{"compound": "amorphous SiO2 with 4.1 OH per nm²", "system": "reaction O-H* + Y(MeCp)3 → O-Y(MeCp)2* + MeCpH (Y(MeCp)3 = tris(methylcyclopentadienyl)yttrium) at a full inhibitor layer of (dimethylamino)trimethylsilane (bound by SiMe3(NMe2) + H* → SiC3H9* + C2H7N; 2.8 per nm²), 1.45 nm² cell", "method": "r²SCAN+rVV10", "remark": "a spectator ligand has slipped on or left its metal; one patch of a glass that a learned potential made; the slab has a lower form", "Bader charge of the reacting O atom at the transition state [e]": -1.51, "Bader charge of the reacting H atom at the transition state [e]": 0.40, "Bader charge of the reacting Y atom at the transition state [e]": 2.04, "Bader charge of the reacting C atom at the transition state [e]": -0.27}
{"compound": "aminated (001) surface of monoclinic HfO2 with bridging NH2 and OH densities of 3.8 and 3.8 nm⁻², respectively", "system": "reaction Ru(tmm)(CO)3 → Ru(tmm)(CO)2* + CO (Ru(tmm)(CO)3 = tricarbonyl(trimethylenemethane)ruthenium), surface cell area 1.06 nm²", "method": "r²SCAN+rVV10", "remark": "the slab has a lower form", "Bader charge of the reacting O atom at the transition state [e]": -1.29, "Bader charge of the reacting Ru atom at the transition state [e]": 0.85, "Bader charge of the reacting C atom at the transition state [e]": 1.13}